First-principles data

formula, case, method, remark, result
a-HfO2 functionalized with OH at 6.7 groups/nm², "surface Hf atom (bonded to 6 O, and to Cl of the adsorbate; 1.3 Å below the adsorbate-free surface's top heavy atom) beside reacted SiH3Cl (split into SiH3 (on O) and Cl (on Hf)), coverage 0.84 per nm²", HSE06 ΔSCF on r2SCAN+rVV10 geometries, "its lab check passed, but had no case like this; one small patch, and a learned potential made the glass; other products may be lower; less sure for a transition metal in a compound", XPS chemical shift of Hf 4f7/2 from the substrate component 0.94 eV
amorphous SiO2 terminated with 2.1 OSiMe3 and 2.1 OH per nm², "Hf atom (bonded to 4 F, and to 2 O of the surface) of intact adsorbed HfF4, coverage 0.69 per nm²", PBEsol ΔSCF on r2SCAN+rVV10 geometries, "not checked against measurements; one small patch, and a learned potential made the glass; the surface is metastable, as it has a lower form; less sure for a transition metal in a compound", Hf 4f7/2 chemical shift referenced to the hafnium atom bonded to 4 F in the free HfF4 molecule -2.76 eV
a-Ta2O5 functionalized with OH at 4.7 groups/nm², "Hf atom (in C4H12HfN2; bonded to 2 N, and to 3 O of the surface) of the adsorbed product of the step O-H* + O-Hf(NMe2)3* → (O)2Hf(NMe2)2* + HNMe2 (earlier: Hf(NMe2)4 binds at O-H and loses NMe2 as HNMe2), coverage 0.79 per nm²", PBEsol ΔSCF on r2SCAN+rVV10 geometries, "not checked against measurements; one small patch, and a learned potential made the glass; the surface is metastable, as it has a lower form; the product may have lower forms; less sure for a transition metal in a compound", ΔBE(Hf 4f7/2) vs. Hf bound to 4 N in Hf(NMe2)4(g) 0.26 eV